Calculated properties

r2SCAN predicts that NiHf₂ (I4/mcm, no. 140) has a plasma energy ħω_p of 2.02 eV, a Fermi velocity vF (rms) of 2.22 ×10⁵ m/s, a product of electrical resistivity ρ and carrier mean free path λ of 29.4 ×10⁻¹⁶ Ω m², a lowest plasma frequency ωp of 1.87 eV, a ħω_p (max) of 2.29 eV and a ρλ product along the best axis of 24.0 ×10⁻¹⁶ Ω m².

HSE06 gives Cu₂OF₂ (Fddd, no. 70) a computed band gap of 4.12 eV.

r²SCAN+rVV10 shifted to the HSE06 gap predicts that C₁₈H₁₇BrN₂O₂ (P2₁, no. 4) has a refractive index at 589 nm for light polarized at 17° to a of 1.73, a refractive index (589 nm, 12° from c) of 1.89 and a refractive index along the b axis at 589 nm of 1.96.

r2SCAN gives ZnMgRbF₆ (Imma, no. 74) a ⟨V_Bader⟩(Rb) of 29.6 Å³, a ⟨V_Bader⟩(Mg) of 4.4 Å³, a ⟨V_Bader⟩(Zn) of 7.2 Å³ and a ⟨V_Bader⟩(F) of 15.1 Å³.

r2SCAN gives Sc₂AsSe (R-3m, no. 166) a Sc-3d N(EF) per eV per Sc atom of 0.73, an As-4s N(EF) per eV per As atom of 0.004, an As-4p N(EF) per eV per As atom of 0.059 and a Se-4p N(EF) per eV per Se atom of 0.069.

r2SCAN predicts that VIrGe (P-6m2) has a mean atomic volume of 14.4 A^3/atom.

r2SCAN gives Hf₄GeSe₅ (C2/m, no. 12) a plasma energy ħω_p of 3.22 eV, a Fermi velocity vF (rms) of 5.49 ×10⁵ m/s, a product of electrical resistivity ρ and carrier mean free path λ of 27.8 ×10⁻¹⁶ Ω m², a lowest plasma frequency ωp of 1.94 eV, a ħω_p (max) of 3.96 eV and a ρλ product along the best axis of 18.7 ×10⁻¹⁶ Ω m².

r²SCAN+rVV10 shifted to the HSE06 gap gives rucklidgeite (Bi₂PbTe₄) a computed absorption onset relative to the band gap of 0.26 eV, a lowest photon energy with direct absorption coefficient α_dir ≥ 10 μm⁻¹ of 1.54 eV, a direct absorption coefficient at 589 nm of 87 per μm and an ideal solar cell efficiency η (thickness L = 0.5 μm, direct absorption) of 24.8 %.